## ScNi4Si (Cmmm)
DFT (PBEsol) results
bulk modulus B: 185 GPa

## Sc₆Tl₂Sb₃Te₆ (#193)
DFT (r2SCAN) results
formation energy from the elements: -1.12 eV per atom

## Fe2AlGe (Fm-3m)
DFT (r2SCAN) results
ρ: 7.49 g/cc
formation energy with respect to competing phases: 198 meV per atom
E_coh per atom: 4.17 eV per atom
electronic density of states at the Fermi level N(E_F): 0.57 per eV per atom

## Hg2Mo3I8 (P-1), anion: I
r²SCAN+rVV10 results
hydrolysis energy (forming HI): 0.40 eV per H₂O